{"compound": "ScGa4Al3N8", "space_group": "Cm", "system": "Ga_Al^0 center (site 2 of 3), 32-atom cell, from the pure elements", "method": "MACE-MPA-0 (machine-learned potential)", "defect formation energy [eV]": 1.85}
{"compound": "CaZrFe4Si4", "space_group": "P4/mmm", "system": "Zr_Fe^0 center, 40-atom cell, from the pure elements", "method": "DFT (PBEsol)", "defect formation energy [eV]": 1.74}
{"compound": "YBiO2F2", "space_group": "P-4m2", "system": "Y_Bi^0 center, 24-atom cell, from the pure elements", "method": "MACE-MPA-0 (machine-learned potential)", "defect formation energy [eV]": -6.02}
{"compound": "La2ZnGe", "space_group": "Fm-3m", "system": "Zn_La^0 center, 32-atom cell, from the pure elements", "method": "r2SCAN meta-GGA", "defect formation energy [eV]": 1.24}
{"compound": "RhBi4", "space_group": "C2/m", "system": "V_Bi^0 center, 30-atom cell, Rh-rich", "method": "r2SCAN meta-GGA", "defect formation energy [eV]": 0.35}
{"compound": "TeSe2", "space_group": "C2", "system": "V_Se^0 center, 24-atom cell, Te-rich", "method": "r2SCAN+rVV10", "remark": "doubtful: it includes the strain energy of another functional's geometry", "defect formation energy [eV]": 1.13}
{"compound": "GeSiC2", "space_group": "R3m", "system": "neutral Si vacancy, 28-atom cell, from the pure elements", "method": "PBEsol+D3", "defect formation energy [eV]": 3.95}
{"compound": "EuHgSnS4", "space_group": "Ama2", "system": "neutral Sn-on-Hg antisite, 28-atom cell, from the pure elements", "method": "r2SCAN meta-GGA", "defect formation energy [eV]": 0.00}
{"compound": "ordered Ge0.25Si0.75", "space_group": "P3m1", "system": "V_Si^0 center (site 3 of 6), 32-atom cell, Ge-rich", "method": "DFT (PBEsol)", "defect formation energy [eV]": 3.14}
{"compound": "MgIn5Se8", "space_group": "I-4m2", "system": "Se_i^0 center, 28-atom cell, from the pure elements", "method": "DFT (PBEsol)", "defect formation energy [eV]": 0.80}
{"compound": "Cs2Ga3", "space_group": "Fmmm", "system": "neutral Cs vacancy (18-fold site), 30-atom cell, Cs-rich", "method": "DFT (PBEsol)", "defect formation energy [eV]": 0.38}
{"compound": "HfZr3Sb2As2", "space_group": "P3m1", "system": "Hf_Sb^0 center (next to 3 Hf and 3 Zr), 32-atom cell, from the pure elements", "method": "r2SCAN+rVV10", "defect formation energy [eV]": 5.14}
{"compound": "Ca5InGa2", "space_group": "Fmmm", "system": "In_Ca^0 center (14-fold site), 32-atom cell, from the pure elements", "method": "r2SCAN+SOC", "remark": "doubtful: it includes the strain energy of another functional's geometry", "defect formation energy [eV]": -0.21}
{"compound": "Ba2Sr3InGa5", "space_group": "P-6m2", "system": "V_Ba^0 center, 33-atom cell, from the pure elements", "method": "r2SCAN meta-GGA", "defect formation energy [eV]": 1.33}
{"compound": "Pd6AuCu2Sn3", "space_group": "Pmmm", "system": "neutral Cu-on-Sn antisite (next to 2 Au, 2 Cu and 8 Pd), 24-atom cell, from the pure elements", "method": "r2SCAN+D3(BJ)-ATM", "defect formation energy [eV]": 0.59}
{"compound": "LaYMn4Si4", "space_group": "P4/mmm", "system": "Mn_Si^0 center (5-fold site), 30-atom cell, from the pure elements", "method": "r2SCAN+rVV10", "remark": "doubtful: it includes the strain energy of another functional's geometry", "defect formation energy [eV]": 3.11}
{"compound": "CaCo2SiGe", "space_group": "I4mm", "system": "V_Ge^0 center, 25-atom cell, from the pure elements", "method": "HSE06 hybrid DFT", "remark": "doubtful: it includes the strain energy of another functional's geometry", "defect formation energy [eV]": 3.74}
{"compound": "Mo4S5SeTe2", "space_group": "Pm", "system": "Li_i^0 center, 24-atom cell, from the pure elements", "method": "DFT-LDA", "remark": "doubtful: it includes the strain energy of another functional's geometry", "defect formation energy [eV]": -1.08}
{"compound": "TiNbPdZn", "space_group": "P4mm", "system": "neutral Pd vacancy, 32-atom cell, from the pure elements", "method": "DFT (PBEsol)", "defect formation energy [eV]": 2.38}
{"compound": "CaYPd5Si2", "space_group": "P4/mmm", "system": "Pd_i^0 center, 36-atom cell, from the pure elements", "method": "DFT (PBEsol)", "defect formation energy [eV]": 1.74}
{"compound": "TiNb2Ge6", "space_group": "C222", "system": "neutral Nb vacancy, 36-atom cell, from the pure elements", "method": "SCAN", "remark": "doubtful: it includes the strain energy of another functional's geometry", "defect formation energy [eV]": 3.27}
{"compound": "HgZn2S3", "space_group": "Pmm2", "system": "V_S^0 center (site 3 of 4), 48-atom cell, from the pure elements", "method": "PET-OMat-S (machine-learned potential)", "defect formation energy [eV]": 1.64}
{"compound": "HfPt6Ag", "space_group": "P4/mmm", "system": "Ag_Pt^0 center (next to 2 Ag, 2 Hf and 8 Pt), 32-atom cell, from the pure elements", "method": "rMS-RPBEl", "remark": "doubtful: it includes the strain energy of another functional's geometry", "defect formation energy [eV]": 0.59}
{"compound": "Mg2Zn3S4Te", "space_group": "Cm", "system": "Cu_i^0 center, 30-atom cell, from the pure elements", "method": "MACE-MPA-0+D3(BJ) (machine-learned potential)", "defect formation energy [eV]": 0.66}
{"compound": "Ti5Al11", "space_group": "P4mm", "system": "V_Ti^0 center (site 4 of 5), 32-atom cell, Ti-rich", "method": "HSE06 hybrid DFT", "remark": "doubtful: it includes the strain energy of another functional's geometry", "defect formation energy [eV]": 2.03}
{"compound": "Co3NiO8", "space_group": "R-3m", "system": "V_O^0 center (next to 2 Co and 1 Ni), 24-atom cell, from the pure elements", "method": "rVV10", "defect formation energy [eV]": 1.82}
{"compound": "UAu2Al2", "space_group": "Cmme", "system": "Al_U^0 center, 30-atom cell, from the pure elements", "method": "MS1", "remark": "not the ground state; doubtful: it includes the strain energy of another functional's geometry", "defect formation energy [eV]": -0.24}
{"compound": "W3MoSe2Te6", "space_group": "P-6m2", "system": "Se_Te^0 center (site 1 of 3), 36-atom cell, from the pure elements", "method": "HSE06 hybrid DFT", "remark": "doubtful: it includes the strain energy of another functional's geometry", "defect formation energy [eV]": -0.74}
{"compound": "SrRhZnIn", "space_group": "R3m", "system": "In_Rh^0 center, 32-atom cell, from the pure elements", "method": "r2SCAN+SOC", "remark": "doubtful: it includes the strain energy of another functional's geometry", "defect formation energy [eV]": 0.69}
{"compound": "Ta2W2S3Se5", "space_group": "P3m1", "system": "V_W^0 center (site 2 of 2), 48-atom cell, from the pure elements", "method": "optB88-vdW", "remark": "doubtful: it includes the strain energy of another functional's geometry", "defect formation energy [eV]": 4.83}
{"compound": "WPd12In3", "space_group": "P4/mmm", "system": "neutral In-on-Pd antisite (site 1 of 5), 32-atom cell, from the pure elements", "method": "r2SCAN meta-GGA", "defect formation energy [eV]": 0.82}
{"compound": "La2ZnVO6", "space_group": "R-3", "system": "neutral vanadium antisite on the La site, 30-atom cell, from the pure elements", "method": "AM05", "remark": "doubtful: it includes the strain energy of another functional's geometry", "defect formation energy [eV]": 4.82}